Simulation summary

Crystal; Space group; Case; Method; Result
K2NaAlO3; Cmme, no. 67; -; r²SCAN; computed band gap 3.8 eV
dihafnium sulfide; P63/mmc, no. 194; -; r2SCAN+rVV10; volume 19 Å³/atom
Ga2Al3Ge3Te4; R-3m, no. 166; -; r2SCAN+rVV10; "density 4.73 g/cm³; cohesive energy 3.58 eV/atom; states at Fermi level 0.22 per eV per atom"
Ag6Cr2O9; Fm-3m, no. 225; -; r2SCAN+U; magnetic moment 0.0 μB/atom
LaYAl2O6; Pmc21, no. 26; -; r²SCAN; "density 5.94 g/cm³; energy above competing phases 10 meV/atom; cohesive energy 6.85 eV/atom"
Ca2NdMg4Ge4; Immm, no. 71; (110)-oriented surface; r²SCAN; surface energy 0.9 J/m2
Li4IrRe3O8F16; Pmm2, no. 25; -; r2SCAN+rVV10; volume 12 Å³/atom
Ga2UO6; P-31m, no. 162; -; r2SCAN with spin-orbit coupling; "spin splitting at the valence edge in r2SCAN 0.000 meV; Rashba coefficient of the valence edge in r2SCAN 0.00 eV Å; spin splitting at the conduction edge in r2SCAN 0.000 meV; Rashba coefficient of the conduction edge in r2SCAN 0.00 eV Å; valley splitting of the valence edge in r2SCAN 0.000 meV"
Dy2Pd2Cd; P4/mbm, no. 127; -; r²SCAN; "density 9.96 g/cm³; energy above competing phases -16 meV/atom; states at Fermi level 0.67 per eV per atom"
Li3GaO3; C2221; -; HSE06; computed least direct gap 5.42 eV
strained Si (ε = +0.45%) doped to N_Bi = 1 × 10¹³ cm⁻³; -; -; VASP (r2SCAN); "binding energy 38.7 meV; rms radius 2.89 nm; freeze-out temperature 41.9 K"
BAs–BP alloy (15% BP) doped with Be to 10^18.65 cm⁻³, grown at 900 °C, anion share 0.5 and a hydrogen partial pressure of 10^−2 bar, with a post-growth anneal at 900 °C; -; -; HSE (25% exact exchange, 33% in cubic BN); acceptor level 0.0538 eV
Li2PdCl6; P-31m, no. 162; -; HSE06; computed band gap 2.8 eV
perovskite cesium calcium hydride; -; -; r²SCAN; "density 3.00 g/cm³; cohesive energy 2.46 eV/atom"
ZnTe, doped with 10^20.47 cm⁻³ Li, grown at 1000 °C with anion share 0.8 and 10^0 bar of hydrogen, annealed at 450 °C; -; -; VASP (PBEsol); "log10 of the solubility per cm³ 21.10; supersaturation -0.116 eV"
Ni4CdB4; Immm, no. 71; -; r²SCAN; formation energy -0.2 eV/atom